Computed values

Task: estimate the DD-PBE0 on HSE06 geometries result for a nearest-neighbor V_N–Si_Al pair in AlN (aluminum nitride) (charge +1, spin 1/2, about Cs symmetry, nucleus: Al with 3 N at 1.88 to 1.90 Å, 3.19 Å from the atom with the most spin, mean of 2 alike) (remark: the isotropic part lacks core polarization).
Answer: isotropic component of the aluminum-27 hyperfine interaction 86.8 MHz and axial part b of the aluminum-27 hyperfine interaction (A∥ = A_iso + 2b) 7.90 MHz

Q: What does BEEF-vdW on rescaled rev-vdW-DF2 geometries give for W in place of one Ni atom 4.3 Å below the Al-terminated NiAl(100) surface (remark: the same calculation in rev-vdW-DF2 missed its lab check on pure metals; the clean slab may be magnetic)?
A: The E_f(W_Ni) vs. solid W and FM bulk Ni is 2.55 eV.